First-principles data

MS2 predicts that SnSiO4 (space group C2) (+1% uniaxial strain along [001]) (remark: doubtful) has a hole effective mass mh* harmonically averaged over directions of 7.031 mₑ.

LDA gives MoPtSe₄ (space group #156) a cell volume per atom of 20.5 Å³/atom.

PBE predicts that AlAs₅Ga₆P₂ (space group #8) has a unit-cell parameter a of 17.47 angstrom, a length of lattice vector b of 4.017 angstrom, a lattice constant c of 9.824 angstrom, a crystallographic density Dx of 4.579 g/cm3, a ⟨dNN⟩ of 2.435 angstrom and a lattice parameter β (conventional cell) of 111.9 °.

LDA predicts that ordered In₀.₅Al₁.₅O₃ (space group #146) (in the GaAl₃O₆ lattice) has a theoretical band gap of 4.07 eV.